Computed values

CCSD(T)//ωB97X-D3(BJ) predicts that gaseous IrH3 (name: iridium trihydride) (remark: not checked against measurements) has an adiabatic ionisation energy of 8.94 eV, an EA (vertical) of 0.42 eV, an adiabatic EA of 0.84 eV and a vertical electron detachment energy of the anion of 2.40 eV.

HSE06 ΔSCF gives an O atom (bonded to 3 Hf at 2.02 to 2.29 Å; 2.1 Å from the defect's centre; 5.6 Å into the amorphous HfO2 from the interface) at an O vacancy (charge +2; 5.8 Å into the amorphous HfO2 from the interface) in a stack of amorphous HfO2 on amorphous InGa3Zn2O8 (remark: atoms' shifts narrowly missed their lab check; one small model of the interface) an O 1s core-level shift relative to the same atom in the defect-free structure of 0.60 eV.

ωB97X-D3(BJ) predicts that gaseous NbO(NH2)3⁺ (doublet, cation of: triamidooxoniobium) has a ∠(N–Nb–O)_max of 111 deg.

r2SCAN with semicore states gives an O atom (bonded to 1 In and 3 Zn at 1.89 to 2.17 Å) (the lower in coupling of 2 such) in a-InGaZnO$_{4}$ obtained at a quenching rate of 270 K ps⁻¹ (no defects, quench #8) (remark: such values missed their lab check; a learned potential made the glass) a ¹⁷O C_Q of 2.58 MHz.

r2SCAN on PBEsol geometries gives randomly placed Al atoms on Zr sites in Al3Zr in Pm-3m (5.8 per 100 lattice sites, or 23% of the Zr sites) a N(E$_{F}$) of 0.35 states/(eV atom).

detailed balance with unit sticking on rev-vdW-DF2 gives adsorbed SiBr$_{3}$N(CH$_{3}$)$_{2}$ on Si-terminated Mo$_{5}$Si$_{3}$(110) (remark: this method missed its lab check on binding energies) a log10 of the thermal desorption rate constant k$_{des}$ in s⁻¹ at 200 °C of 11.7, a log10 of the thermal desorption rate constant k$_{des}$ in s⁻¹ at 300 °C of 12.8 and a log10 of the thermal desorption rate constant k$_{des}$ in s⁻¹ at 400 °C of 13.5.

DFT (PBEsol) gives a 6-atom Mo cluster on Ti(0001) (unreacted with the surface) (remark: the same calculation in r2SCAN+rVV10 missed its lab check; rests on an intact structure that is metastable against reacting with the surface; the program warned about an electronic state; the slab's magnetism may be an artefact) an energy of the heaped or upright form less the flat-lying form of 0.57 eV.

r2SCAN+rVV10 predicts that the reaction [C2H5O]* + HfI4 → I* + [C2H5O]HfI3 at a full inhibitor layer of ethanol (bound by EtOH → C2H5O* + ½ H2; 5.7 per nm²) on clean Ru(0001) surface (in-plane cell area 1.57 nm²) (remark: not checked against measurements; the separated products may be too high) has a ΔE, separated reactants → separated products of -0.77 eV.

DD-r2SCAN gives a substitutional nitrogen impurity at the oxygen site complexed with a substitutional silicon impurity at the hafnium site in ordered Hf$_{0.5}$Zr$_{0.5}$O$_{2}$ in Pc (ordered alloy, ground-state structure in each charge state) (remark: not checked against measurements) a minimum principal component of the elastic dipole tensor, charge state -1, Fermi level at the valence band maximum (positive for expansion) of 8.6 eV, an elastic dipole tensor, middle principal component, q = -1, E$_{F}$ at VBM, positive if the defect expands the lattice of 10.6 eV and a largest principal value of the elastic dipole tensor in charge state -1 with the Fermi level at the VBM (positive for lattice expansion) of 15.8 eV.

PBE0-D3(BJ)//ωB97X-D3(BJ) gives gaseous MoBr(CO)4 (name: bromotetracarbonylmolybdenum) (remark: not checked against measurements) a vertical ionization potential of 8.41 eV, an EA (vertical) of 3.15 eV, an adiabatic EA of 3.54 eV and a vertical electron detachment energy of the anion of 3.83 eV.

r2SCAN+rVV10 gives Y-doped wurtzite ZnO with Y on 8.33% of cation sites and charge-compensating vacancies on 4.17% of cation sites (fully relaxed, single Zn$_{42}$Y$_{4}$O$_{48}$ SQS) (remark: not checked against measurements) a cell length a of 3.232 Å and a c of 5.233 Å.

r2SCAN-D4//ωB97X-D3(BJ) gives the gas-phase ion-pair formation e⁻ + Pt(OAc)2 → Pt(OAc)⁺ + OAc⁻ + e⁻ (remark: not checked against measurements) a thermodynamic threshold energy at 0 K of 9.82 eV.

r2SCAN ΔSCF on r2SCAN+rVV10 geometries predicts that a surface Al atom (bonded to 6 Ru and 4 Al, and to Cl and P of the adsorbate; level with the adsorbate-free surface's top heavy atom; one of 2 alike) beside reacted PCl3 (split into P (on Al and Ru) and 3 × Cl (on Al and Ru)) on clean (110)-oriented RuAl surface (surface coverage 1.00 nm⁻²) (remark: its lab check passed, but had no case like this; other products may be lower) has an Al 2p3/2 binding energy shift relative to the substrate peak of 1.12 eV, an initial-state Al 2p3/2 chemical shift referenced to the substrate signal of 1.11 eV and a relaxation contribution to the Al 2p3/2 chemical shift with respect to the substrate peak of 0.01 eV.

DFT (LDA) predicts that orthorhombic Pca2_1 HfO$_{2}$:Si with Si on 6.25% of cation sites and the dopants put into adjacent cation planes in turn, the planes normal to the polar phase's c axis (stress-free Hf$_{30}$Si$_{2}$O$_{64}$ supercell, uniform polarization switching with interchange of the polar and nonpolar layers) (remark: not checked against measurements) has an end-point energy difference of the switching path (final minus initial) at fixed dopant arrangement of -18.4 meV per formula unit and a spontaneous polarization P$_{s}$ (half the switched charge along c) of 49.2 μC/cm2.

DFT (r2SCAN) predicts that an O atom (bonded to 1 In, 1 Ga and 2 Zn; 2.75 Å from the defect) at an O vacancy holding one H (charge +1; as H on metal; the missing O was bonded to 1 In and 2 Ga; nearest metals Ga at 1.8 Å, In at 2.2 Å, Ga at 2.9 Å, Ga at 3.4 Å and Ga at 3.6 Å) in amorphous multicomponent oxide with In, Ga and Zn cations in a mole ratio of 2:3:1 (remark: such values missed their lab check; a learned potential made the glass; includes a lasting rearrangement of the glass) has a ¹⁷O C_Q of 4.53 MHz and an EFG asymmetry parameter η of 0.23.

ωB97M-V/SMD//B3LYP-D4 gives the reaction of F⁻ with the Ge(GeH$_{3}$)$_{2}$(OH)–H cluster model of Ge that breaks the Ge–H bond in water (3 further explicit waters, etchant at 1 mol/L, a second alternative to the lowest path found, direct path with no adduct) (remark: this method missed its lab check; ωB97M-V's barriers for Ge and SiGe are far above those from measured etch rates) a ΔG‡(25 °C, largest rise from reactants or any earlier minimum) of 152.0 kJ mol⁻¹.

DFT (PBEsol) gives a substitutional cobalt impurity at the molybdenum site in C11b MoSi$_{2}$ (remark: not checked against measurements) a formation energy relative to the unstrained crystal at -1.5% hydrostatic volume strain of -81 meV, a formation energy relative to the unstrained crystal at +1.5% hydrostatic volume strain of 73 meV, an E$_{f}$(ε) − E$_{f}$(0) for biaxial strain ε = +2% in the (001) plane of 73 meV, a strain-induced shift in formation energy, uniaxial stress along [100], ε = -1% of -37 meV and a strain-induced shift in formation energy, uniaxial stress along [100], ε = +1% of 12 meV.

r2SCAN+rVV10 predicts that a surface Cu atom (bonded to 9 Cu, and to S of the adsorbate; 0.1 Å above the adsorbate-free surface's top heavy atom; one of 2 alike) beside the adsorbed product of the step EtSH → SEt* + H* (EtSH dissociates at a bond to H) on clean Cu(111) surface (surface coverage 1.14 nm⁻²) (remark: the product may have lower forms) has a min. Cu-Cu bond distance of 2.48 Å, a max. Cu-Cu bond distance of 2.62 Å and a distance from surface Cu to the bonded S atom of the adsorbate of 2.25 Å.

HSE06 on r2SCAN geometries gives an In atom (neighbours O at 2.04, 2.11, 2.11, 2.14 and 2.17 Å; nearest metal In at 3.10 Å; 2.07 Å from the defect) at an O vacancy (charge +2; the missing O was bonded to 3 In; nearest metals In at 2.1 Å, In at 2.1 Å, In at 2.3 Å, In at 3.5 Å and In at 3.6 Å) in amorphous In$_{2}$O$_{3}$ (a-In$_{2}$O$_{3}$) (remark: such values missed their lab check, which had only other elements; a learned potential made the glass; includes a lasting rearrangement of the glass) a ¹¹⁵In NMR quadrupolar coupling parameter C_Q of 195 MHz and an EFG asymmetry parameter η of 0.60.

CCSD(T)//ωB97X-D3(BJ) gives the gas-phase dissociative electron attachment e⁻ + SeO(OH) → SeO⁻ + OH (remark: not checked against measurements) a thermodynamic threshold energy at 0 K of 1.17 eV.

ωB97X-D3(BJ) predicts that gaseous SnF2I⁺ (singlet, cation of: difluoroiodotin) has a center–ligand internuclear distance R(Sn–F) of 1.854 Å, a r(Sn-I) of 2.515 Å, a bond angle ∠(F–Sn–F) of 107 deg and a F-Sn-I bond angle of 126 deg.

RPBE on r2SCAN+rVV10 geometries predicts that one Ru atom on free-standing pristine graphene, at 6% biaxial tension (remark: not checked against measurements) has an out-of-plane migration barrier through the layer from the landing site of 4.28 eV.

LC-ωPBE-D3(BJ)/SMD//B3LYP-D4 gives the aqueous reaction CH3C(O)OOH + GeHF2(GeH3) → CH3COOH + GeHF2(OGeH3) (undissociated molecules at 1 mol/L in pure water, no explicit solvent) (remark: checked against only a few measurements) a reaction free energy at 25 °C of -371.3 kJ mol⁻¹.

DFT (r2SCAN) gives an O atom (bonded to 3 In and 1 Zn; 2.99 Å from the defect) at an O vacancy (charge +2; the missing O was bonded to 2 In and 1 Ga; nearest metals In at 2.2 Å, Ga at 2.3 Å, In at 2.6 Å, In at 3.0 Å and Ga at 3.4 Å) in amorphous multicomponent oxide with In, Ga and Zn cations in a mole ratio of 3:2:1 (remark: not checked against measurements; a learned potential made the glass; without the cell's charged background, about 0.2 eV higher per unit of positive charge; with the core hole its sign may differ) an initial-state chemical shift of the O 1s binding energy from its mean in the defect-free film of 0.15 eV and an initial-state O 1s core-level binding energy shift relative to the same atom in the defect-free structure of 0.24 eV.